Calculated properties

Q: What does GGA-PBE give for a (2 1 0)-oriented surface of B2 LaAg (remark: perhaps lowered by a distortion)?
A: The surface energy is 0.88 J/m2.